Simulation summary

Compound  Space group  Case  Method  Remark  Result
2H-gallium(II) sulfide  -  manganese at the gallium position (Mn_Ga), 1 in 16  r²SCAN  doubtful: it includes the strain energy of another functional's geometry  substitutional energy 0.67 eV
HfWTi₃C₅  R3m  -  TM  -  near-Fermi-level density of states (DOS, window half-width ≈ 0.4 eV) 0.244 states/eV per atom
PtCu₃Al  R3m  neutral antisite platinum on the aluminum sublattice (Pt_Al), 35-atom cell, from the pure elements  r2SCAN+SOC  doubtful: it includes the strain energy of another functional's geometry  E_form -1.58 eV
dihafnium nitride  P-3m1  (11-20) face, 14.4 Å film  r²SCAN  -  surface energy γ 2.37 J m⁻²
MgZn₃Se₃Te  R3m  indium at the zinc position (In_Zn) (site 3 of 3), 1 in 12  r2SCAN+rVV10  -  theoretical largest energy gap near the Fermi level 1.278 eV; theoretical energy separation between the highest filled and lowest empty states 0.000 eV
BiSbGa2O6  Cm  -  r²SCAN  -  heat of formation -1.70 eV/atom
YTe₂  P4/nmm  (100) face, 11.0 Å film  r2SCAN+SOC  doubtful: it includes the strain energy of another functional's geometry  surface energy γ 0.41 J m⁻²
MgNi₂Al  Fm-3m  (110) face, 6.2 Å film  GGA-PBEsol  -  WF 4.42 eV
ScPd₉Ag₂  P4/mmm  neutral antisite scandium on the palladium sublattice (Sc_Pd) (site 3 of 4), 24-atom cell  HSE12s  -  near-Fermi-level density of states (DOS, window half-width ≈ 0.4 eV) 0.374 states/eV per atom
scandium(III) telluride  R-3  (11-20) face, 10.6 Å film  HSE06  -  surface energy γ 0.53 J m⁻²
CoSb2-type iridium pernitride  -  ruthenium at the iridium position (Ru_Ir), 1 in 12  PET-OMat-S (machine-learned potential)  doubtful: the cell isn't fully relaxed  substitutional energy -0.15 eV
PtCu5Zn6  Immm  (001) surface, 5.7 Å film  HSE06  -  near-Fermi-level density of states (DOS, window half-width ≈ 0.2 eV) 0.259 states/eV per atom